- adsorbed Mo(NH$_2$)(HF) on β-phase Mo$_2$N(001) with a mixed Mo–N termination: rev-vdW-DF2 (remark: this method missed its lab check; some starts fell apart, so it may be short-lived) formation energy (against Mo(s), HF(g), NH3(g) and H2(g)) -0.05 eV
- Co(CO)$_3$(NO) adsorption complex on clean Rh(111), coverage 1.01 per nm², intact: rev-vdW-DF2 (remark: at best metastable, as a reacted form is lower in r2SCAN+rVV10) shortest bond from adsorbate C to surface Rh 1.91 Å
- T-phase (P42/nmc) HfO$_2$ (001) film with 2 layers of metal ions and vacuum on both sides, indexed on a 3.6 × 3.6 × 5.2 Å cell, bare, held to its symmetry: r2SCAN+rVV10 (remark: not checked against measurements; keeps its phase only while its symmetry is held) effective coordination number in cation layer 1 (counted from the surface, mean of both faces) 4.3
- NiHCl* dissociation to NiCl* + H* on the NiAl(110) surface exposing both Al and Ni: RPBE//rev-vdW-DF2 activation barrier from the adsorbed reactant 0.31 eV
- the reaction TiNBr* → TiBr* + N* on N/Ti-terminated TiN(100): r2SCAN+rVV10//rev-vdW-DF2 (remark: this method puts whole depositions too far uphill) reaction energy (each species adsorbed separately) 3.13 eV
- Ti-doped monoclinic ZrO$_2$ (P21/c) with 6.25% of cation sites substituted, clamped to the polar phase's (111) plane at -1% biaxial strain, in its own lowest orientation, one quasi-random Zr30Ti2O64 cell: r²SCAN (remark: not checked against measurements; the monoclinic phase is strongly distorted) energy relative to the polar Pca21 film -4.3 meV per formula unit
- initially bare InP(110), after adsorbing 10.9 Cl per nm², 1.47 nm² cell: r2SCAN+rVV10 (remark: a rebuilt layer, which a real surface needn't reach; from a provisional projection) mean Cl-In ICOHP (added Cl bonded to 2 In) -3.21 eV, mean Cl-In bond order ICOBI (added Cl bonded to 2 In) 0.45
- the reaction MoI* → Mo* + I* on Si-terminated hexagonal MoSi2(10-11): harmonic transition-state theory on r2SCAN+rVV10//rev-vdW-DF2 (remark: the same calculation in rev-vdW-DF2 missed its lab check on barriers; the surface itself rearranges; the saddle is mainly another motion than the bond's breaking) log10 of the forward rate constant in s⁻¹ (200 °C) 0.7, log10 of the forward rate constant in s⁻¹ (300 °C) 2.7, log10 of the forward rate constant in s⁻¹ (400 °C) 4.2, log10 of the backward rate constant in s⁻¹ (300 °C, per site at unit coverages) 9.8
- the gas-phase reaction HfCp2Cl2 + SiH3OH → Hf(OSiH3)Cp2Cl + HCl, second reactant: a molecular model of a lone silanol, in its smallest model; surface modeled: silica: PW6B95-D3(BJ)//ωB97X-D3(BJ) (remark: not checked against measurements) reaction enthalpy at 298 K 14.1 kJ/mol
- freestanding (100)-oriented rutile TiO$_2$ (P42/mnm) film 6 cation layers thick, 2×2 cell, with 3 HF taken up on each face per 54 Å² cell: r2SCAN+rVV10 (remark: not checked against measurements) mean cation Bader charge in cation layer 1 (counted from the surface, mean of both faces) 2.35 e, mean cation Bader charge in cation layer 2 (counted from the surface, mean of both faces) 2.35 e, mean cation Bader charge in cation layer 3 (counted from the surface, mean of both faces) 2.36 e
- Si$_{0.5}$Ge$_{0.5}$(100)-(2×1):Cl (one Cl per dimer atom), etch step (*Ge)(*Si)GeCl2 + HCl(g) → (*Si)GeCl3 + *GeH (HCl breaking the Ge-Ge back bond; once the site has reacted with 1 HCl), at the Ge that starts bonded to Cl at 2.17, Cl at 2.18, Si at 2.41 and Ge at 2.45 Å, whose 2.45 Å bond breaks, 1.22 nm² cell: HSE06-D3(BJ)//r2SCAN+rVV10 (remark: not checked against measurements; includes the strain of a crowded layer; one random arrangement of the alloy) adsorption energy before reaction (negative if bound) -0.20 eV, reaction energy (from the separated reactants to the product) 0.11 eV
- polar orthorhombic (Pca21) ZrO2 with Nd on 12.5% of the cation sites and compensating vacancies on 3.12% of the O sites, stress-free, one quasi-random Zr28Nd4O62 cell: r2SCAN+rVV10 (remark: the polar phase is strongly distorted) mean Bader charge of Nd 2.21 e, mean Bader charge of Zr 2.68 e, mean Bader charge of O -1.35 e
- gas-phase ion-pair formation e⁻ + SnH3Me → SnH2Me⁺ + H⁻ + e⁻: r2SCAN-D4//ωB97X-D3(BJ) (remark: not checked against measurements) thermochemical threshold energy at 0 K 9.66 eV
- reaction OH* → H* + O* on Si-terminated ZrSi2(021) (axes c < a < b): optB88-vdW//rev-vdW-DF2 (remark: the same calculation in rev-vdW-DF2 missed its lab check) activation barrier from the adsorbed reactant 1.03 eV
- a-SiO$_2$/a-InGaZnO$_4$ interface with a nearby oxygen vacancy, 0.1 Å into the amorphous SiO2 from interface 2, at a site bonded to 2 In + 1 Si: HISS (remark: one site in one model; a nearby site is lower; a lower state of another sort isn't counted; the same calculation in HSE06 missed its lab check) transition level above valence band of amorphous InGaZnO4 (+2/0) 2.63 eV
- F/C54-TiSi$_2$(111) adlayer system with atomic F on the Si termination, 1.36 nm² cell: RPBE//rev-vdW-DF2 (remark: not checked against measurements; the surface itself rearranges; may be far too high, as forms that rebuild the surface were set aside) mean formation energy per adsorbate (15.4 per nm², against F2(g)) -3.58 eV, mean formation energy per adsorbate (17.6 per nm², against F2(g)) -3.55 eV